Formula; Space group; Method; Remark; Result
tetragonal Ba2Sr2P2O; I4/mmm; SevenNet-l3i5 (machine-learned potential); -; "arithmetic mean of the Voigt and Reuss shear moduli 22.69 GPa; Hill-averaged Young's modulus 58.34 GPa; C11 98.00 GPa; C12 24.88 GPa; C13 18.99 GPa; C33 87.30 GPa"
orthorhombic YTiVIr2; F222; MACE-MPA-0 (machine-learned potential); doubtful: it relaxed to a cell whose proportions differ from the given one's by over 8%; "arithmetic mean of the Voigt and Reuss shear moduli 37.39 GPa; Hill-averaged Young's modulus 102.2 GPa; C11 165.5 GPa; C12 106.2 GPa; C13 107.1 GPa; C33 185.9 GPa"
orthorhombic Sc3Hf4Zr4; Immm; PET-OMat-S (machine-learned potential); -; "arithmetic mean of the Voigt and Reuss shear moduli 29.39 GPa; Hill-averaged Young's modulus 77.79 GPa; isotropic Poisson ratio (VRH) 0.324; polycrystalline longitudinal sound velocity 3.771 km/s; polycrystalline transverse sound velocity 1.926 km/s; Debye temperature from elastic constants 225.5 K"
tetragonal ordered Pd4Se0.5S0.5; P-4; PET-MAD-S 1.6 (machine-learned potential); -; "arithmetic mean of the Voigt and Reuss shear moduli 38.50 GPa; Hill-averaged Young's modulus 105.9 GPa; Γ-point frequency of the computational cell's topmost phonon branch 266.0 cm-1; excess enthalpy over a mechanical mixture of P-421c Pd4Se and P-421c Pd4S -0.089 meV atom⁻¹; isotropic Poisson ratio (VRH) 0.375; polycrystalline longitudinal sound velocity 4.315 km/s"
cubic ordered Mg0.75Hg0.25Te; P-43m; WC; -; "arithmetic mean of the Voigt and Reuss shear moduli 11.27 GPa; Hill-averaged Young's modulus 30.81 GPa; C11 47.66 GPa; C12 34.04 GPa; C44 15.79 GPa; isotropic Poisson ratio (VRH) 0.367"
tetragonal Ba4Zn6TlGaSn8; I-42m; PET-OMat-S (machine-learned potential); -; "arithmetic mean of the Voigt and Reuss shear moduli 16.95 GPa; Hill-averaged Young's modulus 44.48 GPa; Γ-point frequency of the computational cell's topmost phonon branch 170.9 cm-1; excess enthalpy over a mechanical mixture of P-4m2 Ba2Zn3GaSn4 and P-4m2 Ba2Zn3TlSn4 -2.692 meV atom⁻¹; isotropic Poisson ratio (VRH) 0.312; polycrystalline longitudinal sound velocity 3.085 km/s"
tetragonal Ti4CoPd; P4/mmm; MACE-MPA-0 (machine-learned potential); doubtful: it relaxed to a cell whose proportions differ from the given one's by over 8%; "arithmetic mean of the Voigt and Reuss shear moduli 46.15 GPa; Hill-averaged Young's modulus 126.2 GPa; C11 242.3 GPa; C12 106.8 GPa; C13 140.8 GPa; C33 172.4 GPa"
orthorhombic ZnHg2SSe2; Cmc21; Stillinger-Weber (force field); -; "arithmetic mean of the Voigt and Reuss shear moduli 24.26 GPa; Hill-averaged Young's modulus 64.66 GPa; Γ-point frequency of the computational cell's topmost phonon branch 430.5 cm-1; isotropic Poisson ratio (VRH) 0.333; polycrystalline longitudinal sound velocity 3.661 km/s; polycrystalline transverse sound velocity 1.834 km/s"
tetragonal BaPt4Si4; I4/m; MACE-MPA-0 (machine-learned potential); -; "arithmetic mean of the Voigt and Reuss shear moduli 58.18 GPa; Hill-averaged Young's modulus 153.0 GPa; C11 198.5 GPa; C12 98.02 GPa; C13 91.51 GPa; C33 293.4 GPa"
LaCuIn3; Fmm2; PET-OMAD-S (machine-learned potential); -; "arithmetic mean of the Voigt and Reuss shear moduli 28.49 GPa; Hill-averaged Young's modulus 74.62 GPa; isotropic Poisson ratio (VRH) 0.310; polycrystalline longitudinal sound velocity 3.638 km/s; polycrystalline transverse sound velocity 1.910 km/s; Debye temperature from elastic constants 222.8 K"
Cd4SSe2Te; Amm2; DFT-PBEsol; -; "arithmetic mean of the Voigt and Reuss shear moduli 15.13 GPa; Hill-averaged Young's modulus 41.27 GPa; isotropic Poisson ratio (VRH) 0.363"
orthorhombic Sr4Ni2Pt6Si3Ge5; Fmm2; MACE-MPA-0 (machine-learned potential); -; "arithmetic mean of the Voigt and Reuss shear moduli 29.34 GPa; Hill-averaged Young's modulus 79.62 GPa; Γ-point frequency of the computational cell's topmost phonon branch 312.2 cm-1; excess enthalpy over a mechanical mixture of P-4m2 Sr2NiPt3Si4 and P-4m2 Sr2NiPt3Ge4 1.491 meV atom⁻¹; isotropic Poisson ratio (VRH) 0.357; polycrystalline longitudinal sound velocity 3.816 km/s"
monoclinic CaTl2I4; C2/m; SevenNet-l3i5 (machine-learned potential); -; "arithmetic mean of the Voigt and Reuss shear moduli 5.69 GPa; Hill-averaged Young's modulus 15.04 GPa; isotropic Poisson ratio (VRH) 0.321; polycrystalline longitudinal sound velocity 2.030 km/s; polycrystalline transverse sound velocity 1.042 km/s; Debye temperature from elastic constants 98.96 K"
orthorhombic GaAl2In3P3Sb3; Pmm2; PET-MAD-S 1.6 (machine-learned potential); -; "arithmetic mean of the Voigt and Reuss shear moduli 29.42 GPa; Hill-averaged Young's modulus 75.27 GPa; Γ-point frequency of the computational cell's topmost phonon branch 397.4 cm-1; excess enthalpy over a mechanical mixture of Pmm2 GaAl5P3Sb3 and Pmm2 GaIn5P3Sb3 6.987 meV atom⁻¹; isotropic Poisson ratio (VRH) 0.279; Vickers hardness (empirical model) 4.443 GPa"
orthorhombic CdHg6SeS6; Imm2; Stillinger-Weber (force field); -; "arithmetic mean of the Voigt and Reuss shear moduli 25.26 GPa; Hill-averaged Young's modulus 67.14 GPa; Γ-point frequency of the computational cell's topmost phonon branch 351.5 cm-1; isotropic Poisson ratio (VRH) 0.329; polycrystalline longitudinal sound velocity 3.662 km/s; polycrystalline transverse sound velocity 1.849 km/s"
hexagonal BaPt2Au3; P6/mmm; DFT-r2SCAN; -; "arithmetic mean of the Voigt and Reuss shear moduli 42.68 GPa; Hill-averaged Young's modulus 114.4 GPa; C11 150.0 GPa; C12 84.71 GPa; C13 101.8 GPa; C33 231.8 GPa"
tetragonal Ba4AgZn; P4/mmm; PET-MAD-S 1.6 (machine-learned potential); -; "arithmetic mean of the Voigt and Reuss shear moduli 7.95 GPa; Hill-averaged Young's modulus 20.41 GPa; C11 32.08 GPa; C12 5.25 GPa; C13 9.32 GPa; C33 29.75 GPa"
orthorhombic RhAg6Au2; Immm; PET-OMat-S (machine-learned potential); -; "arithmetic mean of the Voigt and Reuss shear moduli 27.38 GPa; Hill-averaged Young's modulus 75.58 GPa; Γ-point frequency of the computational cell's topmost phonon branch 151.9 cm-1; excess enthalpy over a mechanical mixture of I4/mmm RhAu8 and I4/mmm RhAg8 -31.91 meV atom⁻¹; isotropic Poisson ratio (VRH) 0.380; polycrystalline longitudinal sound velocity 3.413 km/s"
monoclinic Ca2Pd2In3; C2/m; PET-OMat-S (machine-learned potential); -; "arithmetic mean of the Voigt and Reuss shear moduli 24.74 GPa; Hill-averaged Young's modulus 64.90 GPa; isotropic Poisson ratio (VRH) 0.312; polycrystalline longitudinal sound velocity 3.756 km/s; polycrystalline transverse sound velocity 1.964 km/s; Debye temperature from elastic constants 228.1 K"
Ba6GaSb2; P-62m; PET-MAD-S 1.6 (machine-learned potential); -; "arithmetic mean of the Voigt and Reuss shear moduli 13.26 GPa; Hill-averaged Young's modulus 33.70 GPa; C11 41.78 GPa; C12 18.72 GPa; C13 14.84 GPa; C33 40.23 GPa"
monoclinic Fe2PtCo4Ni2; C2/m; MACE-MPA-0 (machine-learned potential); -; "arithmetic mean of the Voigt and Reuss shear moduli 88.51 GPa; Hill-averaged Young's modulus 230.9 GPa; Γ-point frequency of the computational cell's topmost phonon branch 241.9 cm-1; excess enthalpy over a mechanical mixture of C2/m Fe2PtNi6 and C2/m Fe2PtCo6 6.969 meV atom⁻¹; isotropic Poisson ratio (VRH) 0.304; polycrystalline longitudinal sound velocity 5.527 km/s"
rhombohedral Li2BaCd2Ge2; R-3m; PET-MAD-S 1.6 (machine-learned potential); -; "arithmetic mean of the Voigt and Reuss shear moduli 31.60 GPa; Hill-averaged Young's modulus 74.42 GPa; C11 105.4 GPa; C12 22.79 GPa; C13 9.52 GPa; C33 65.03 GPa"
orthorhombic Pt5Ag; Cmmm; EAM (force field); -; "arithmetic mean of the Voigt and Reuss shear moduli 63.73 GPa; Hill-averaged Young's modulus 177.0 GPa; isotropic Poisson ratio (VRH) 0.389; polycrystalline longitudinal sound velocity 4.190 km/s; polycrystalline transverse sound velocity 1.789 km/s; Debye temperature from elastic constants 243.8 K"
tetragonal RuPt4Pd3; I4/mmm; MACE-MPA-0 (machine-learned potential); -; "arithmetic mean of the Voigt and Reuss shear moduli 77.35 GPa; Hill-averaged Young's modulus 207.8 GPa; C11 288.1 GPa; C12 189.7 GPa; C13 187.1 GPa; C33 282.4 GPa"
orthorhombic Ni5Ag3; Cmmm; EAM (force field); -; "arithmetic mean of the Voigt and Reuss shear moduli 30.25 GPa; Hill-averaged Young's modulus 83.81 GPa; isotropic Poisson ratio (VRH) 0.386; polycrystalline longitudinal sound velocity 4.178 km/s; polycrystalline transverse sound velocity 1.804 km/s; Debye temperature from elastic constants 253.1 K"
monoclinic Al2Ti2GeO9; C2/m; SevenNet-l3i5 (machine-learned potential); -; "arithmetic mean of the Voigt and Reuss shear moduli 59.65 GPa; Hill-averaged Young's modulus 153.4 GPa; isotropic Poisson ratio (VRH) 0.286"
cubic Ti4NiPt3Ge4; P-43m; DFT-HSE06; -; "arithmetic mean of the Voigt and Reuss shear moduli 76.66 GPa; Hill-averaged Young's modulus 200.0 GPa; excess enthalpy over a mechanical mixture of F-43m TiPtGe and F-43m TiNiGe 16.02 meV atom⁻¹; isotropic Poisson ratio (VRH) 0.304; polycrystalline longitudinal sound velocity 5.411 km/s; polycrystalline transverse sound velocity 2.869 km/s"
cubic Pd12AlCd3; Im-3m; PET-OMat-S (machine-learned potential); -; "arithmetic mean of the Voigt and Reuss shear moduli 23.50 GPa; Hill-averaged Young's modulus 66.72 GPa; Γ-point frequency of the computational cell's topmost phonon branch 200.3 cm-1; excess enthalpy over a mechanical mixture of Pm-3m Pd3Cd and Pm-3m Pd3Al 6.656 meV atom⁻¹; isotropic Poisson ratio (VRH) 0.419"
tetragonal Mg3ScNi4; P4/mmm; MACE-MPA-0 (machine-learned potential); -; "arithmetic mean of the Voigt and Reuss shear moduli 39.10 GPa; Hill-averaged Young's modulus 102.1 GPa; C11 118.1 GPa; C12 78.63 GPa; C13 69.49 GPa; C33 116.3 GPa"
cubic Cs2LiFeCl6; Fm-3m; DFT-PBEsol; not the ground state; "arithmetic mean of the Voigt and Reuss shear moduli 13.53 GPa; Hill-averaged Young's modulus 34.42 GPa; C11 37.34 GPa; C12 18.99 GPa; C44 17.56 GPa; max. atomic spin moment ms 3.892 Bohr magnetons"
Sc2CuAgO4; C2/m; SevenNet-0 (machine-learned potential); -; "arithmetic mean of the Voigt and Reuss shear moduli 36.10 GPa; Hill-averaged Young's modulus 98.90 GPa; Γ-point frequency of the computational cell's topmost phonon branch 667.2 cm-1; excess enthalpy over a mechanical mixture of P63/mmc ScCuO2 and P63/mmc ScAgO2 16.42 meV atom⁻¹; isotropic Poisson ratio (VRH) 0.370; polycrystalline longitudinal sound velocity 5.943 km/s"
monoclinic KSnH; P21/m; DFT-PBEsol; -; "arithmetic mean of the Voigt and Reuss shear moduli 9.73 GPa; Hill-averaged Young's modulus 24.18 GPa; isotropic Poisson ratio (VRH) 0.242; polycrystalline longitudinal sound velocity 2.942 km/s; polycrystalline transverse sound velocity 1.716 km/s"